[r²SCAN] V_O + S near the interface of o-Hf₀.₅Zr₀.₅O₂(100) on amorphous SiO₂, located 0.7 Å inside the orthorhombic Hf₀.₅Zr₀.₅O₂ layer from interface 1 (remark: one site in one model; a lower state of another sort isn't counted; not checked against measurements): passivation reaction energy (negative if exothermic) exchanging atoms with orthorhombic S8 (Fermi level at mid-gap of orthorhombic Hf0.5Zr0.5O2) = 0.96 eV, passivation reaction energy (negative if exothermic) from H2S, releasing H2 (Fermi level at mid-gap of orthorhombic Hf0.5Zr0.5O2) = 1.24 eV